InZnCsCl₆ (P312) by SevenNet-0 (machine-learned potential) -> volume 32.6 Å^3/atom
Al₄CuPt₅ (P4/mmm) by LDA (remark: doubtful: it includes the strain energy of another functional's geometry) -> formation energy -0.85 eV/atom